First-principles data

Calculations on monoclinic In5GaN5As in Cm, #8 (+2% equibiaxial strain in (001)) with GFN1-xTB (tight binding) yield an E_strained − E_unstrained of 4.351 meV/atom and an avg. in-plane stress (+ = tension) of 1.954 GPa.

With rigid-ion Morse (force field), we obtain for trigonal BaSr2Ti3O9 in P-3m1, #164 (+1.6% equibiaxial strain in (0001)) an E_strained − E_unstrained of 7.252 meV/atom and an avg. in-plane stress (+ = tension) of 5.685 GPa.

With PET-OMAD-S (machine-learned potential), we obtain for orthorhombic Y3NbO7 in Cmcm, #63 (+1.6% equibiaxial strain in (001)) an E_strained − E_unstrained of 5.531 meV/atom and an avg. in-plane stress (+ = tension) of 4.209 GPa.

Calculations on eta-AuSn4 in Ccce, #68 (shear strain of +6.75% between the [100] and [010] directions) with PET-OMAD-S (machine-learned potential) yield an E_strained − E_unstrained of 2.576 meV/atom and a shear component of the stress tensor of 0.489 GPa.

Calculations on orthorhombic Co3Pd4Ni in Pmm2, #25 (under uniaxial strain of +1% in the [010] direction, other dimensions fixed) with EAM (force field) yield an E_strained − E_unstrained of 0.986 meV/atom and a uniaxial stress (tension positive) of 2.385 GPa.

With PET-OMat-S (machine-learned potential), we obtain for RuRh4Ni5 in P3m1 (+1.5% biaxial strain in the (0001) plane) an E_strained − E_unstrained of 6.855 meV/atom and an avg. in-plane stress (+ = tension) of 5.587 GPa.

With PBEsol, we obtain for Cu2FeAlO4 in P-3m1 (+2% biaxial strain in the (10-10) plane) (remark: doubtful) an E_strained − E_unstrained of 8.836 meV/atom.

Calculations on hexagonal tricobalt nitride (-1.5% equibiaxial strain in (11-20)) with SevenNet-l3i5 (machine-learned potential) yield an E_strained − E_unstrained of 2.253 meV/atom and an avg. in-plane stress (+ = tension) of -2.405 GPa.